According to DFT (r2SCAN), the (0001) surface of Ni3CoTe8 (space group P-3m1) (no spin) has a work function φ of 4.67 eV.

At the DFT (r2SCAN) level, the (001) surface of CoNi12Ga2Sb (space group P4/mmm) shows a work function φ of 4.33 eV.

At the DFT (r2SCAN) level, a (001)-oriented surface of intermetallic CuBi (space group Pmma, No. 51) shows a work function φ of 3.89 eV.

According to r2SCAN+rVV10, a (110)-oriented surface of scandium ruthenium bromide (Sc₄RuBr₆) (space group Pbam, No. 55) has a work function φ of 4.23 eV.

According to DFT (r2SCAN), the (120) surface of La6Cu5Sb8 (space group P2221) has a work function φ of 3.92 eV.

At the DFT (r2SCAN) level, the (0001) surface of Mn2FeN3 (space group P63/mmc) shows a work function φ of 4.15 eV.

According to DFT (r2SCAN), a (0001)-oriented surface of hafnium tin nitride (Hf₃Sn₂N₂) (space group R-3m, No. 166) has a work function φ of 4.97 eV.

According to DFT (r2SCAN), a (120)-oriented surface of manganese cobalt boride (MnCo₂B) (space group Pnma, No. 62) has a work function φ of 4.34 eV.

At the DFT (r2SCAN) level, a (21-30)-oriented surface of intermetallic Lu₆MgPt₇ (space group R-3, No. 148) shows a work function φ of 3.45 eV.

In experiments on the (0001) surface of Mg (P63/mmc), the work function is 3.86 eV (hcp, (0001) face). According to r2SCAN+rVV10, a (0001)-oriented surface of hcp magnesium (space group P6₃/mmc, No. 194) has a work function φ of 3.88 eV.

According to r2SCAN+rVV10, a (001)-oriented surface of Cs₂NH₂ (space group C2, No. 5) has a work function φ of 2.36 eV.

According to DFT (r2SCAN), a (010)-oriented surface of titanium gold nitride (Ti₂AuN) (space group Cmcm, No. 63) has a work function φ of 4.85 eV.